| Formula | Symmetry | Case | Functional | Remark | Energy relative to the unstrained cell [meV/atom] | Uniaxial stress, positive in tension [GPa] |
|---|---|---|---|---|---|---|
| CuSn4 | Ccce | +1% uniaxial strain along [010] | PET-MAD-S 1.6 (machine-learned potential) | doubtful | 0.554 | 0.682 |